{"compound": "amorphous In-Ga-Zn oxide (In:Ga:Zn = 3:1:1)", "system": "H atom (of a hydroxyl; nearest O at 0.969 and 2.46 Å; its O has Ga at 2.16 Å (which has 5 O), In at 2.20 Å (6 O), In at 2.20 Å (6 O); H at 2.05 Å) at an O vacancy holding two H (charge +2; as one H on metal and a hydroxyl; the missing O was bonded to 4 In; nearest metals In at 2.1 Å, In at 2.5 Å, In at 2.6 Å, In at 3.1 Å and In at 3.7 Å)", "method": "r2SCAN meta-GGA", "remark": "such values missed their lab check, which had only other elements; a learned potential made the glass", "quadrupole coupling C_Q of ²H [MHz]": 0.286, "field-gradient asymmetry η": 0.03}
{"compound": "a-InGaZnO (In:Ga:Zn = 2:3:1)", "system": "H atom (of a hydroxyl; nearest O at 1.005 and 1.63 Å; its O has In at 2.19 Å (which has 6 O), In at 2.20 Å (6 O), In at 2.32 Å (5 O)) at interstitial H (charge +1; as a hydroxyl; nearest metals Ga at 2.6 Å, Zn at 2.6 Å, In at 2.7 Å, In at 2.7 Å and In at 2.7 Å)", "method": "HSE06 on r2SCAN geometries", "remark": "such values missed their lab check, which had only other elements; a learned potential made the glass; the structure isn't a minimum in HSE06; includes a lasting rearrangement of the glass", "quadrupole coupling C_Q of ²H [MHz]": 0.179, "field-gradient asymmetry η": 0.06}